* TiN(100) (clean surface), MoO2Cl2 adsorbed on a full inhibitor layer of 1,2,4-triazole (bound by triazole → C2H2N3* + ½ H2; 5.6 per nm²), supercell area 1.78 nm², p_gas = 10 Pa: transition-state theory on rev-vdW-DF2//r²SCAN+rVV10 (remark: not checked against measurements; its electronic state is in doubt; with estimated vibrations) log10 of the fractional coverage of physisorbed or chemisorbed intact molecules in equilibrium with the gas at 400 °C, not counting reactions -9.2
* clean Co(0001), bis(ethylcyclopentadienyl)ruthenium adsorbed, supercell area 0.84 nm², p_gas = 10 Pa: transition-state theory on optB88-vdW//r²SCAN+rVV10 (remark: not checked against measurements; a lower, reacted state exists; crowded by its periodic images) log10 of the fractional coverage of physisorbed or chemisorbed intact molecules in equilibrium with the gas at 250 °C, not counting reactions -2.7
* hydroxylated monoclinic ZrO2(-111), with 4.5 bridging OH per nm², dichlorobis(cyclopentadienyl)hafnium adsorbed, 1.33 nm² cell, gas at 10 Pa: transition-state theory on ωB97M-V//r²SCAN+rVV10 (remark: not checked against measurements; includes a rearrangement of the surface) log10 of the fractional coverage of physisorbed or chemisorbed intact molecules in equilibrium with the gas at 250 °C, not counting reactions 0.0
* a-Si3N4 with an areal density of 4.3 per nm² for NH2 and 4.3 per nm² for NH, SnCl4 adsorbed, supercell area 1.16 nm², p_gas = 10 Pa: transition-state theory on rev-vdW-DF2//r²SCAN+rVV10 (remark: not checked against measurements; one patch of a glass that a learned potential made; the slab has a lower form) log10 of the fractional coverage of physisorbed or chemisorbed intact molecules in equilibrium with the gas at 250 °C, not counting reactions -1.6